First-principles data

Q: What does r²SCAN+U give for triclinic FeCr₃(PO₄)₆ (space group P1)?
A: The mean atomic volume is 12.4 Å³ per atom.

Task: estimate the DFT (r2SCAN) result for ZrPd6Si4 (space group P-6m2).
Answer: mean atomic volume 14.9 Å³ per atom

Task: estimate the DFT (r2SCAN) result for tetragonal MgNb₅O₈ (space group P4/m).
Answer: mean atomic volume 12.3 Å³ per atom

Q: What does DFT (r2SCAN) give for orthorhombic Y₂Pd₂Si₃ (space group Cmcm)?
A: The mean atomic volume is 18.0 Å³ per atom.

Q: What does DFT (r2SCAN) give for monoclinic CuAs₂O₆ (space group C2/c)?
A: The mean atomic volume is 12.8 Å³ per atom.

Task: estimate the DFT (r2SCAN) result for orthorhombic PrNiGa₂ (space group Cmmm).
Answer: mean atomic volume 19.2 Å³ per atom

Q: What does DFT (r2SCAN) give for K2Li2PbO4 (space group C2/m)?
A: The mean atomic volume is 13.5 Å³ per atom.

Q: What does DFT (r2SCAN) give for tetragonal HfZrPd₂Au₂In₂ (space group P4̄m2)?
A: The mean atomic volume is 18.4 Å³ per atom.